DFT results

Compound; Symmetry; Theory; Poisson's ratio from the Hill-averaged bulk and shear moduli; v_L (polycrystal) [km s⁻¹]; Polycrystalline transverse sound velocity [km s⁻¹]; Elastic Debye temperature θ_D [K]
CaSrSn2O6; Fm-3m; PW91; 0.256; 6.897; 3.949; 546.3